Simulation summary

Sn<sub>7</sub>TiO<sub>16</sub> (space group Immm), point defect Mn<sub>Sn</sub>, Wyckoff site 2c, atomic coordinates 0.5, 0.5, 0 by r²SCAN with HSE06 band edges -> number of unpaired electrons per defect of charge 0 3, number of unpaired electrons per defect of charge -1 4
double perovskite TaScBa<sub>2</sub>O<sub>6</sub>, point defect La<sub>Ba</sub> by r²SCAN with HSE06 band edges (remark: further charges may be stable) -> number of unpaired electrons per defect of charge +1 0.00, number of unpaired electrons per defect of charge 0 1
1T-HfS2 (space group P-3m1), Ta on Hf's site by r²SCAN+rVV10 with HSE06 band edges -> number of unpaired electrons per defect of charge +1 0.00, number of unpaired electrons per defect of charge 0 1, number of unpaired electrons per defect of charge -1 0.00
α-Ga<sub>2</sub>O<sub>3</sub>, point defect O<sub>i</sub> by r²SCAN with HSE06 band edges -> number of unpaired electrons per defect of charge +2 2, number of unpaired electrons per defect of charge +1 1, number of unpaired electrons per defect of charge 0 0.00, number of unpaired electrons per defect of charge -2 0.00
Ca<sub>4</sub>AsPO (space group I4mm), point defect C<sub>P</sub> by r²SCAN with HSE06 band edges -> number of unpaired electrons per defect of charge +1 2, number of unpaired electrons per defect of charge 0 1, number of unpaired electrons per defect of charge -1 0.00
Sn<sub>2</sub>Na<sub>3</sub>ClF<sub>6</sub> (space group R-3c), point defect V<sub>Na</sub>, Wyckoff site 12c, atomic coordinates 0, 0, 0.18 by r²SCAN with HSE06 band edges -> number of unpaired electrons per defect of charge +1 0.00, number of unpaired electrons per defect of charge 0 1, number of unpaired electrons per defect of charge -1 0.00
alpha-AlF<sub>3</sub> (space group R-3c), point defect Cu<sub>i</sub> by r²SCAN with HSE06 band edges -> number of unpaired electrons per defect of charge +2 1, number of unpaired electrons per defect of charge +1 0.00, number of unpaired electrons per defect of charge 0 1, number of unpaired electrons per defect of charge -1 0.00
InTe (space group R-3m), Te vacancy by r²SCAN+rVV10 with HSE06 band edges -> number of unpaired electrons per defect of charge 0 0.00, number of unpaired electrons per defect of charge -1 1, number of unpaired electrons per defect of charge -2 0.00
Sr2ZnMoO6 (space group I4/m), O vacancy, site 8h at 0.22 0.3 0 by r²SCAN with HSE06 band edges (remark: further charges may be stable) -> number of unpaired electrons per defect of charge +2 0.00, number of unpaired electrons per defect of charge +1 1
P<sub>2</sub>O<sub>5</sub> (space group Fdd2), point defect Cu<sub>i</sub> by r²SCAN with HSE06 band edges -> number of unpaired electrons per defect of charge +2 1, number of unpaired electrons per defect of charge +1 0.00, number of unpaired electrons per defect of charge -1 0.00
ScInB<sub>2</sub>O<sub>6</sub> (space group R-3), point defect Be<sub>B</sub> by r²SCAN with HSE06 band edges (remark: further charges may be stable) -> number of unpaired electrons per defect of charge 0 1, number of unpaired electrons per defect of charge -1 0.00
B-type Sc2O3 (space group C2/m), Hf on Sc's site, site 4i at 0.14 0 0.49 by r²SCAN with HSE06 band edges (remark: further charges may be stable) -> number of unpaired electrons per defect of charge +1 0.00, number of unpaired electrons per defect of charge 0 1